Task: estimate the rev-vdW-DF2 result for TiCl4 adsorbed on Si-terminated C54-TiSi2(111) precovered with 17.6 H per nm² (1.36 nm² cell) (remark: this method missed its lab check on clean surfaces; the surface itself rearranges; the layer has a lower arrangement that the search missed; the search may have missed a lower arrangement of the layer; may include a further rebuilding of the surface; it binds differently on the clean surface).
Answer: ΔE_ads relative to the clean surface (positive = weaker adsorption) 0.35 eV

Q: What does optB88-vdW//rev-vdW-DF2 give for HCO adsorbed on Ir(211) precovered with 1.6 (Cp) per nm² (1.82 nm² cell) (remark: the same calculation in rev-vdW-DF2 missed its lab check on clean surfaces; the clean surface's cell may differ in width)?
A: The ΔE_ads relative to the clean surface (positive = weaker adsorption) is 0.03 eV.

Task: estimate the RPBE//rev-vdW-DF2 result for SiH3SiH2SiH2 adsorbed on the CH3-precovered Si-terminated TaSi2(10-12) surface (7.9 CH3/nm²) (periodic surface cell of 1.53 square nanometres) (remark: the same calculation in rev-vdW-DF2 missed its lab check on clean surfaces; the surface itself rearranges; the layer rearranges into a higher form than its reference, and a lower one may exist; an adsorbed state may be short-lived; the layer has a lower arrangement that the search missed).
Answer: ΔE_ads relative to the clean surface (positive = weaker adsorption) 1.74 eV

Task: estimate the rev-vdW-DF2 result for SiH2I* on acac-precovered NiSi(111) (mixed Ni–Si termination, 1.9 acac ligands/nm²) (1.54 nm² cell, acac: acetylacetonate) (remark: this method missed its lab check on clean surfaces; the clean surface's cell may differ in width).
Answer: ΔE_ads relative to the clean surface (positive = weaker adsorption) 0.22 eV